{"compound": "MoPt4W", "space_group": "C2/m, No. 12", "method": "LDA (VWN)", "calculated VBM–CBM gap [eV]": 0.0}
{"compound": "Sr2Au6Ge3", "space_group": "P31m", "system": "neutral Sr vacancy, 33-atom cell", "method": "DFT-r2SCAN", "D(E) averaged from about 0.4 eV below to about 0.4 eV above EF [states/eV per atom]": 0.386}
{"compound": "WC-type SeZr", "space_group": "P-6m2, No. 187", "system": "(11-20) surface, 15.9 Å slab", "method": "DFT-r2SCAN", "remark": "doubtful: the gap is so narrow that the bands may be crossed or inverted", "calculated VBM–CBM gap [eV]": 0.1}
{"compound": "Mg15Si", "space_group": "P-6m2, No. 187", "system": "neutral Mg vacancy (site 5 of 5), 48-atom host supercell, Si-rich regime", "method": "DFT (LDA)", "remark": "doubtful: it includes the strain energy of another functional's geometry", "E_f [eV]": 0.7}
{"compound": "potassium monouranate", "space_group": "I4/mmm, No. 139", "system": "(001) surface, 19.8 Å slab", "method": "LDA+U", "remark": "doubtful: it includes the strain energy of another functional's geometry", "specific surface energy [J/m2]": 0.3}
{"compound": "caesium uranate", "space_group": "I4/mmm, No. 139", "system": "vanadium substituting for U, sublattice concentration 1/5", "method": "DFT-HSE06", "calculated largest eigenvalue gap in the neighborhood of the Fermi level [eV]": 3.049, "calculated energy of the lowest unoccupied state relative to the highest occupied state [eV]": 0.351, "total spin magnetic moment of the cell [μB]": 1, "largest local magnetic moment (spin contribution) [μB]": 0.206}
{"compound": "Cr4V5", "space_group": "I4/mmm, No. 139", "system": "(110) surface, 6.1 Å slab", "method": "DFT-HSE06", "D(E) averaged from about 0.2 eV below to about 0.2 eV above EF [states/eV per atom]": 0.737}
{"compound": "americium diiodide", "space_group": "P2_1/c, No. 14", "system": "(001) surface, 7.6 Å slab", "method": "PBEsol+U", "largest local magnetic moment (spin contribution) [μB]": 6.683}